We ran r2SCAN ΔSCF on an O atom (of a hydroxyl; neighbours Ga at 1.88 Å (which has 4 O), Ga at 1.92 Å (4 O); H at 0.976 Å; 0.98 Å from the defect) at an O vacancy holding two H (charge +2; as one H on metal and a hydroxyl; the missing O was bonded to 3 Ga; nearest metals Ga at 1.8 Å, Ga at 1.9 Å, Ga at 2.3 Å, Ga at 3.0 Å and Ga at 3.7 Å) in amorphous Ga2O3 (remark: a learned potential made the glass; without the cell's charged background, about 0.2 eV higher per unit of positive charge) and found that its O 1s XPS binding energy shift vs. the mean over O atoms in the defect-free film is 2.06 eV.
When an O atom (bonded to C, and to Ga of the surface) of intact adsorbed HCOOH on GaAs(110) (clean surface) (coverage = 0.74/nm2) is calculated with PBEsol ΔSCF on r2SCAN+rVV10 geometries (remark: not checked against measurements; less sure, as electrons probably drifted into a level that the hole pulls down), the chemical shift ΔE<sub>b</sub> of the oxygen 1s binding energy relative to oxygen bonded to carbon in HCOOH vapour is -1.11 eV.
We ran PBEsol ΔSCF on r2SCAN+rVV10 geometries on an O atom (in C4H12NO3Si; bonded to O and C; accepting an H bond from O) of the adsorbed product of the step O-SiH2(NEt2)* + O3 → O-SiH2(NEtCHMe-OOOH)* (earlier: SiH2(NEt2)2 binds at O-H and loses NEt2 as HNEt2) on OH-terminated α-cristobalite SiO<sub>2</sub>(101) bearing 4.9 single Si–OH groups per square nanometer (coverage = 0.61/nm2) (remark: not checked against measurements; the product may have lower forms; less sure, as electrons probably drifted into a level that the hole pulls down) and found that its ΔBE(O 1s) vs. O bonded to O in O<sub>3</sub>(g) is -2.71 eV.
We ran r2SCAN ΔSCF on an O atom (neighbours Ga at 1.83 Å (which has 4 O), Ga at 1.86 Å (4 O), Zn at 1.99 Å (4 O)) in amorphous In-Ga-Zn oxide (In:Ga:Zn = 1:3:2) (defect-free, quenched sample 8) (remark: not checked against measurements; a learned potential made the glass) and found that its O 1s XPS binding energy shift vs. the mean over O atoms in the defect-free film is 0.18 eV.
We ran r2SCAN ΔSCF on an O atom (neighbours Ga at 1.81 Å (which has 4 O), Ga at 1.85 Å (4 O), Ga at 1.91 Å (4 O)) in amorphous indium gallium oxide with an atomic In:Ga ratio of 1:2 (quenched sample no. 7, free of defects) (remark: not checked against measurements; a learned potential made the glass) and found that its O 1s XPS binding energy shift vs. the mean over O atoms in the defect-free film is 0.41 eV.
When an O atom (bonded to H and C) of intact adsorbed acetic acid on In<sub>0.5</sub>Ga<sub>0.5</sub>As(110) (clean surface) (coverage = 0.69/nm2) is calculated with PBEsol ΔSCF on r2SCAN+rVV10 geometries (remark: not checked against measurements; the alloy is an ordered stand-in; less sure, as electrons probably drifted into a level that the hole pulls down), the O 1s binding energy shift relative to O bonded to H and C in gas-phase AcOH is -1.47 eV.
We ran r2SCAN ΔSCF on HSE06 geometries on an O atom (bonded to 1 H at 0.97 Å and 3 Hf at 2.21 to 2.41 Å; bonded to the added H; 2.9 Å into the amorphous HfO2 from the interface) at interstitial H (charge +1; 3.3 Å into the amorphous HfO2 from the interface) in a stack of amorphous HfO2 on amorphous InGaZnO4 (remark: atoms' shifts narrowly missed their lab check; one small model of the interface) and found that its O 1s binding energy shift relative to the average inside the defect-free amorphous HfO<sub>2</sub> is 2.53 eV.
We ran PBEsol ΔSCF on HSE06 geometries on an O atom (bonded to 3 Al at 1.76 to 1.90 Å; 3.4 Å from the defect's centre; 3.4 Å into the amorphous Al2O3 from the interface) at an O vacancy (charge 0; 2.1 Å into the amorphous Al2O3 from the interface) in a stack of a-Al<sub>2</sub>O<sub>3</sub>/a-In<sub>3</sub>GaZn<sub>2</sub>O<sub>8</sub> stack (remark: atoms' shifts narrowly missed their lab check; one small model of the interface) and found that its O 1s binding energy shift relative to the average inside the defect-free amorphous Al<sub>2</sub>O<sub>3</sub> is -0.57 eV, its oxygen 1s chemical shift excluding final-state screening, referred to the average photoemission line inside the amorphous Al<sub>2</sub>O<sub>3</sub> film without the defect is -0.38 eV and its core-hole screening part of the oxygen 1s XPS peak shift from the mean position inside the defect-free amorphous Al<sub>2</sub>O<sub>3</sub> layer is -0.19 eV.
When an O atom (bonded to 3 Hf at 1.96 to 2.17 Å; 3.1 Å from the defect's centre; 5.8 Å into the amorphous HfO2 from the other interface) at an O vacancy (charge +2; 3.7 Å into the amorphous HfO2 from the interface) in a stack of a-HfO<sub>2</sub>/a-InGaZn<sub>4</sub>O<sub>7</sub> stack is calculated with r2SCAN ΔSCF on HSE06 geometries (remark: atoms' shifts narrowly missed their lab check; one small model of the interface; includes a wider rearrangement of the stack; atoms move off their sites; the defect has rebonded away from its first site), the O 1s binding energy shift relative to the average inside the defect-free amorphous HfO<sub>2</sub> is 0.12 eV.
We ran LAK ΔSCF on r2SCAN geometries on an O atom (of a hydroxyl; neighbours Ga at 2.12 Å (which has 5 O), In at 2.15 Å (5 O), In at 2.27 Å (6 O); H at 0.975 Å; 0.97 Å from the defect) at interstitial H (charge -1; as a hydroxyl; nearest metals In at 2.4 Å, Ga at 2.5 Å, In at 2.8 Å, In at 2.8 Å and In at 3.2 Å) in amorphous mixed oxide of indium, gallium and zinc in the atomic proportions 2:1:1 (remark: a learned potential made the glass; it may ionize in a larger cell; metals trap two of the electrons, and in HSE06 such forms are almost never as stable as charge +1; includes a lasting rearrangement of the glass; without the cell's charged background, about 0.2 eV higher per unit of positive charge) and found that its O 1s XPS binding energy shift vs. the mean over O atoms in the defect-free film is 1.62 eV.
When an O atom (bonded to 4 Zr at 2.06 to 2.38 Å; 3.3 Å from the defect's centre; 2.6 Å into the amorphous ZrO2 from the interface) at interstitial H (charge +1; 2.4 Å into the amorphous ZrO2 from the interface) in a stack of a-ZrO<sub>2</sub>/a-Al<sub>2</sub>O<sub>3</sub> stack is calculated with PBEsol ΔSCF on HSE06 geometries (remark: atoms' shifts narrowly missed their lab check; one small model of the interface), the O 1s binding energy shift relative to the average inside the defect-free amorphous ZrO<sub>2</sub> is 0.85 eV, the oxygen 1s chemical shift excluding final-state screening, referred to the average photoemission line inside the amorphous ZrO<sub>2</sub> film without the defect is 0.74 eV and the core-hole screening part of the oxygen 1s XPS peak shift from the mean position inside the defect-free amorphous ZrO<sub>2</sub> layer is 0.11 eV.
We ran RPBE ΔSCF on r2SCAN+rVV10 geometries on an O atom (in C11H10Co2O5; bonded to C; O-C 1.14 Å) of the adsorbed product of the step CCTBA → CO* + C11H10Co2O5* (CCTBA dissociates at its Co-C bond) on pristine copper (111) substrate (coverage = 1.14/nm2) (remark: not checked against measurements; the product may have lower forms; a charge-transfer final state, so the main line may lie higher) and found that its ΔE<sub>B</sub>(O 1s) + Φ(adsorbate-free surface), relative to gaseous Co2(CO)6(HC≡CtBu), O bonded to C is -1.66 eV.
When a Ca–Hf defect pair (Ca<sub>Y</sub>–Hf<sub>Y</sub>) in cubic Y<sub>2</sub>O<sub>3</sub> (Ia-3, no. 206) (charge 0, on the Y site with 6 O at 2.25 to 2.33 Å and the Y site with 6 O at 2.28 Å, atom: O with 1 Hf at 2.05 Å, 2 Y at 2.28 to 2.37 Å and 1 Ca at 2.46 Å, 2.1 Å from the defect) is calculated with r2SCAN ΔSCF (remark: such values missed their lab check), the O 1s BE shift vs. pristine crystal is 0.17 eV, the initial-state O 1s binding-energy shift with respect to the pristine crystal is 0.17 eV and the final-state relaxation contribution to the O 1s BE shift from the perfect-lattice value is 0.00 eV.
We ran HSE06 ΔSCF on r2SCAN+rVV10 geometries on an O atom (bonded to H and C) of intact adsorbed acetic acid on clean Si(111)-(2×2) adatom–rest-atom surface (coverage = 0.65/nm2) (remark: not checked against measurements; the real surface's full reconstruction is left out; at best metastable, as a reacted form is lower; a bond of the surface opens) and found that its O 1s binding energy shift relative to O bonded to H and C in gas-phase AcOH is -2.50 eV.
When an O atom (of a hydroxyl; neighbours Ga at 1.92 Å (which has 5 O), In at 2.08 Å (5 O); H at 0.980 Å; 0.98 Å from the defect) at interstitial H (charge +1; as a hydroxyl; nearest metals Zn at 2.3 Å, Ga at 2.5 Å, In at 2.6 Å, In at 3.4 Å and In at 3.4 Å) in amorphous In-Ga-Zn oxide (In:Ga:Zn = 4:1:1) is calculated with LAK ΔSCF on r2SCAN geometries (remark: a learned potential made the glass; includes a lasting rearrangement of the glass; without the cell's charged background, about 0.2 eV higher per unit of positive charge), the O 1s XPS binding energy shift vs. the mean over O atoms in the defect-free film is 1.71 eV.
We ran PBEsol ΔSCF on r2SCAN+rVV10 geometries on an O atom (in CO2; bonded to C; accepting an H bond from N) of reacted CO2 (turned into CH2NO2 (with NH2 from the slab, on Al)) on AlN(0001), with NH2 on three in four of the top Al atoms and NH3 on the rest (coverage 1.00 per nm²) (remark: not checked against measurements; the slab has an unscreened polarization field; other products may be lower) and found that its chemical shift ΔE<sub>b</sub> of the oxygen 1s binding energy relative to oxygen bonded to carbon in CO<sub>2</sub> vapour is -5.91 eV.